Calculated properties

[DFT-PBE] intermetallic MgCoAl₂ (P4₂/mnm, #136): net spin moment = 0.0 μ_B/atom
[r2SCAN+rVV10] CsCuCd2Se3 (P42/mmc): net spin moment = 0.0 μ_B/atom
[r2SCAN+rVV10] lithium zirconium ruthenium sulfide (LiZr₂RuS₆) (R3̄, #148): net spin moment = 0.1 μ_B/atom
[r2SCAN+U] potassium manganese chromium oxide (K₂MnCrO₄) (Pc, #7): net spin moment = 0.4 μ_B/atom
[vdW-DF-cx] sodium rhodium tin bromide (NaRhSnBr₆) (R3, #146): net spin moment = 0.0 μ_B/atom
[r2SCAN+D4] (XeF5)(BF4) (P4/n): net spin moment = 0.0 μ_B/atom
[DFT-r2SCAN] AgSm₃SiS₇ (P6₃, #173) (remark: 4f moments left out): net spin moment = 0.0 μ_B/atom
[r2SCAN+rVV10] cesium vanadium chloride (CsVCl₃) (P6₃/mmc, #194): net spin moment = 0.0 μ_B/atom